{"compound": "tetragonal LuThN₂", "space_group": "I4₁/amd", "method": "r2SCAN", "net magnetization [Bohr magnetons per atom]": 0.00}
{"compound": "trigonal Mg₂MnPI₃", "space_group": "P3m1", "method": "r²SCAN+rVV10", "cell volume per atom [A^3/atom]": 27.9}
{"compound": "rhombohedral La₂ThO₅", "space_group": "R3̄m", "method": "r2SCAN", "electronic part of the relative permittivity at the r²SCAN level": 4.47}
{"compound": "monoclinic KBaLaTeO₆", "space_group": "P2₁", "method": "r2SCAN", "theoretical minimum direct energy gap [eV]": 4.23}